Computed values

FeMn<sub>2</sub>Ni intermetallic in P4/mmm, #123 by SevenNet-l3i5 (machine-learned potential) (remark: not the ground state; doubtful: it relaxed to a cell whose proportions differ from the given one's by over 8%) -> Voigt–Reuss–Hill shear modulus 57.01 GPa, VRH Young's modulus 163.7 GPa, elastic constant C<sub>11</sub> 510.6 GPa, elastic constant C<sub>12</sub> 339.0 GPa, elastic constant C<sub>13</sub> 420.6 GPa, elastic constant C<sub>33</sub> 425.0 GPa
copper gallium vanadium selenide (Cu<sub>2</sub>GaVSe<sub>4</sub>) in I-4, #82, lattice parameters set to Cu<sub>2</sub>GaAlSe<sub>4</sub> values by r2SCAN -> total magnetic moment per atom 0.25 μ_B/atom
MnFe<sub>6</sub>Co intermetallic in P4/mmm, #123, (001)-plane biaxial strain: -0.5% by PBE -> lattice strain Δd/d<sub>0</sub> of the (001) planes 0.569 %
Cu2WS2Se2, sheet by PW91 (remark: doubtful) -> IP 5.49 eV